Simulation summary

| formula | space group | functional | remark | result |
|---|---|---|---|---|
| CdZnAs4 | Cc | r2SCAN meta-GGA | - | density 5.22 g/cm³; energy above competing phases 14 meV/atom; cohesive energy 2.51 eV/atom |
| ZrMo6S8 | P-1 | an independent-particle absorption spectrum (r2SCAN, shifted to HSE06's gap) | by direct transitions alone, 0.17 eV above the indirect gap | photon energy at which absorption reaches 1 per μm 1.09 eV |
| vanadium monoxide | P63/mmc | HSE06 hybrid DFT | - | calculated band gap 3.29 eV |
| HfTa6Mo5 | P4/mmm | phonons alone in r2SCAN, at 300 K | - | mean free path of electrons at 300 K in r2SCAN 5.8 nm |